HISS gives interstitial nitrogen (Nᵢ) in beta-Ga₂O₃ [C2/m] (spin magnetic moments of 2 and 1 μB in charge states +1 and 0, respectively, metastable in charge state +1) (remark: the host also self-traps holes; such values missed their lab check) a PL FWHM (0 K, hole capture, initial charge 0) of 0.61 eV. HSE06 predicts that a palladium-for-gallium substitution (Pd_{Ga}) in α-GaN (spin state with total moment 2 μB for defect charge +1 and 3 μB for defect charge 0) (remark: such values missed their lab check) has an emission FWHM at 0 K for electron capture in charge state +1 of 0.41 eV. r2SCAN predicts that interstitial titanium (Tiᵢ) in β-N₄Si₃ [P6₃/m] (spin magnetic moments of 2 and 1 μB in charge states 0 and -1, respectively, metastable in charge state 0) (remark: one charge is never the lowest (negative U); such values missed their lab check) has an emission FWHM at 0 K for electron capture in charge state 0 of 0.44 eV and a PL FWHM (0 K, hole capture, initial charge -1) of 0.51 eV. r2SCAN gives a tellurium-vacancy complex (Te_{Si}–V_{Si}) in diamond cubic Si [Fd-3m] (spin state with total moment 1 μB for defect charge +1 and 2 μB for defect charge 0) (remark: the spin is unsure; such values missed their lab check) an emission FWHM at 0 K for electron capture in charge state +1 of 0.11 eV. DD-r2SCAN gives Se on C's site in 4H-SiC [P63mc] (on the hexagonal site of C, net spin 1 μB at charge +1 and 0 μB at charge 0) (remark: such values missed their lab check) a PL FWHM (0 K, hole capture, initial charge 0) of 0.50 eV. HISS gives an antimony-for-gallium substitution (Sb_{Ga}) in GaInO₄Zn [P2/m] (ordered cations, spin moment of 1 μB in the +1 charge state and 0 μB in the 0 charge state) (remark: one charge is never the lowest (negative U); such values missed their lab check) a PL FWHM (0 K, hole capture, initial charge 0) of 0.50 eV. DD-r2SCAN predicts that a tellurium-for-oxygen substitution (Te_{O}) in monoclinic O₂Zr (O site in a shell of 4 Zr, mean radius 2.21 Å, charge states +3 and +2 with net moments of 1 μB and 0 μB respectively, the +2 state being metastable) (remark: it has rearranged away from the named sites; one charge is never the lowest (negative U); the host also self-traps holes; such values missed their lab check) has a PL FWHM (0 K, hole capture, initial charge +2) of 0.49 eV. HISS gives a sulfur-for-oxygen substitution (S_{O}) in m-HfO₂ (O site surrounded by 3 Hf atoms averaging 2.08 Å away, m_tot(q = +1) = 1 μB, m_tot(q = 0) = 0 μB) (remark: it has rearranged away from the named sites; one charge is never the lowest (negative U); the host also self-traps holes; such values missed their lab check) a PL FWHM (0 K, hole capture, initial charge 0) of 0.46 eV. r2SCAN gives a carbon-for-oxygen substitution (C_{O}) in α-quartz O₂Si [P3₂21] (spin state with total moment 0 μB for defect charge +2 and 1 μB for defect charge +1) (remark: one charge is never the lowest (negative U); such values missed their lab check) an emission FWHM at 0 K for electron capture in charge state +2 of 0.78 eV. HSE06 predicts that a mercury-for-silicon substitution (Hg_{Si}) in zinc-blende GeSi [F-43m] (ordered compound, not a random alloy, M_tot(q = +1) = 3 μB, M_tot(q = 0) = 2 μB) (remark: the spin is unsure; such values missed their lab check) has an emission FWHM at 0 K for electron capture in charge state +1 of 0.06 eV. r2SCAN gives a vacancy of O in Si2N2O [Cmc21] (net spin 0 μB at charge +2 and 1 μB at charge +1) (remark: one charge is never the lowest (negative U); such values missed their lab check) an emission FWHM at 0 K for electron capture in charge state +2 of 0.68 eV. r2SCAN gives W on Hf's site in HfZrO4 [Pc] (net spin 1 μB at charge -5 and 0 μB at charge -6) (remark: one charge is never the lowest (negative U); the same atoms are lower as another defect; an unsure charge correction; one charge would lose its carrier to a band; the host also self-traps holes; such values missed their lab check) a PL FWHM (0 K, hole capture, initial charge -6) of 0.42 eV. HISS gives a chromium-for-gallium substitution (Cr_{Ga}) in zinc-blende AsGa (spin state with total moment 2 μB for defect charge +1 and 3 μB for defect charge 0) (remark: may be a broken-symmetry spin state; such values missed their lab check) an emission FWHM at 0 K for electron capture in charge state +1 of 0.11 eV. HISS gives a palladium-for-aluminum substitution (Pd_{Al}) in alpha-Al₂O₃ (spin state with total moment 2 μB for defect charge -1 and 1 μB for defect charge -2) (remark: such values missed their lab check) a PL FWHM (0 K, hole capture, initial charge -2) of 0.68 eV. HISS predicts that a vacancy on the aluminum sublattice (V_{Al}) in wurtzite AlN (spin state with total moment 2 μB for defect charge -1 and 1 μB for defect charge -2) (remark: such values missed their lab check) has an emission FWHM at 0 K for electron capture in charge state -1 of 0.59 eV and a PL FWHM (0 K, hole capture, initial charge -2) of 0.58 eV.